Computed values

At the r²SCAN level, Ag2 O4 Ra1 [I4_1/a] shows a calculated minimum vertical band gap in the presence of SOC of 1.28 eV.
According to r2SCAN+rVV10, MnSn4Te5 [I4] has a stiffness matrix element C11 of 110 GPa, a stiffness matrix element C12 of 25.3 GPa, a stiffness matrix element C13 of 4.9 GPa, a stiffness matrix element C33 of 94.4 GPa, a stiffness matrix element C44 of 16.2 GPa and a stiffness matrix element C66 of 29.6 GPa.